DFT results

Within r2SCAN+rVV10, a surface Si atom (bonded to 3 Ti, and to O of the adsorbate; 0.1 Å above the adsorbate-free surface's top heavy atom) beside reacted MoOCl4 (split into Cl2Mo (on Si and Ti), O (on Si and Ti) and 2 × Cl (on Ti)) on clean C54-TiSi2(001) (coverage 0.64 × 10¹⁴ cm⁻²) (remark: the thin slab distorts; the surface is metastable, as it has a lower form; other products may be lower) is found to have a Si-Ti bond length (min) of 2.65 Å, a longest Si–Ti bond of 3.00 Å and a Si–O bond length to the adsorbate of 1.71 Å.